First-principles data

formula & space group & functional & relative energy vs. the R3m polymorph [meV per atom] \\
\hline
CuAu-ordered GaAlAs2 & P-4m2 & PET-MAD-S 1.6 (machine-learned potential) & 1.66 \\
tetragonal GeC & P4$_{2}$/mnm, #136 & PET-MAD-S 1.6 (machine-learned potential) & 111.2 \\